Calculations on SiO2/Si(001) interface with a nearby oxygen vacancy (5.9 Å into the amorphous SiO2 from interface 1, total charge 0, reaction: Si-Si + a free H atom → Si• + H-Si, or a bridge of H) with r²SCAN (remark: one path at one site in one model; the climb out of an intermediate well exceeds this barrier; more than one step, with one saddle converged; not checked against measurements) yield an activation energy of the forward reaction of 0.17 eV.
With r²SCAN+rVV10, we obtain for a near-interface Hf-O bond (regular, non-defective) in the HfSiO4/Si(001) stack (1.4 Å into the amorphous HfSiO4 from interface 1, the upper (001) face of Si against HfSiO4, total charge 0, reaction: Hf-O + H2 → Hf-H + H-O) (remark: one path at one site in one model; not checked against measurements) an activation energy of the forward reaction of 2.55 eV, an Ea,rev of 0.24 eV and a reaction energy, ΔE of 2.31 eV.
Calculations on a Si dangling bond (backed by three Si, a centre of the Pb family) near the interface of SiO2 on fully strained Si0.75Ge0.25(110) (a∥ = a_Si) (0.7 Å into the Si0.75Ge0.25 from interface 2, total charge 0, reaction: Si-H → H in one of that atom's back bonds) with r²SCAN (remark: one path at one site in one model; the same calculation in HSE06 missed its lab check) yield an activation energy of the forward reaction of 1.92 eV.